formula; space group; system; experiment; method; remark; result
As16Ba7CuFe8O44; No. 1; -; -; r2SCAN+U; -; E_form -1.87 eV atom⁻¹
Ba2Si5N8; Pmn21; -; -; DFT-r2SCAN; -; E_form -1.37 eV atom⁻¹
Sr6Pb7Mn13O39; P1; -; -; DFT-HSE06; -; E_form -1.73 eV atom⁻¹
Fe3NiP3(410) slab; No. 62; -; -; RPBE; -; "E_ads(H) from RPBE -0.50 eV; RPBE-calculated adsorption energy E_ads for OH -0.82 eV; RPBE adsorption energy of H relative to that of OH 0.31 eV"
Zr7N8; Fmm2; -; -; DFT (LDA); -; E_form -1.99 eV atom⁻¹
CdO6PdSn2; No. 65; -; -; DFT-HSE06; -; calculated VBM–CBM gap 1.32 eV
GaMg12Se16Zn3(01-15) slab; No. 160; -; -; DFT-r2SCAN; may be polar; surface energy σ 0.62 J m⁻²
CsBi6NiGe4Te18; P-3m1; -; -; r2SCAN+rVV10; -; calculated VBM–CBM gap 0.00 eV
BiNaSTe(10-14) slab; No. 160; -; -; r2SCAN+rVV10; -; surface energy σ 0.37 J m⁻²
hcp Zn; No. 194; spin-paired calculation; Zn (P63/mmc): band gap 0 eV (a metal, no gap); DFT-r2SCAN; -; calculated VBM–CBM gap 0.00 eV
Cu4MgSc5(121) slab; No. 83; -; -; DFT-r2SCAN; -; surface energy σ 1.42 J m⁻²
BiO4V; No. 142; -; -; DFT-PBEsol; -; E_form -1.99 eV atom⁻¹